Calculated properties

cubic Y2O3 (Ia-3), Ca on Y's site next to Si on Y's site, charge 0, C1 symmetry by HSE06 at r²SCAN's lattice -> mean distance from Si to 4 O neighbours (for the defect's Si) 1.683 Å
monoclinic ZrO2 (P21/c), complex formed by a substitutional Si impurity at the Zr site and an O self-interstitial, q = -2, 3-coordinate O site, point group C1 by DFT (r2SCAN) -> mean distance from Si to 4 O neighbours (for the defect's Si, 72-site cell, one k-point) 1.653 Å, mean distance from O to 2 Zr neighbours (for the defect's O, 72-site cell, one k-point) 2.089 Å, net spin moment 0 μB